DFT results

| compound | symmetry | functional | bulk modulus B0 [GPa] |
|---|---|---|---|
| Ti4CoAg | P4/mmm | EAM (force field) | 108 |
| NbW4AlN6 | P3m1 | PBEsol | 273 |